DFT results

| compound | symmetry | theory | bulk modulus [GPa] |
|---|---|---|---|
| CuZr4S8 | F-43m | DFT (r2SCAN) | 66 |
| MnFe<sub>3</sub>Co<sub>4</sub> | #123 | DFT (r2SCAN) | 203 |
| YRhSi | #62 | DFT (r2SCAN) | 131 |
| Y<sub>6</sub>TeSe<sub>5</sub> | #12 | r²SCAN+rVV10 | 80 |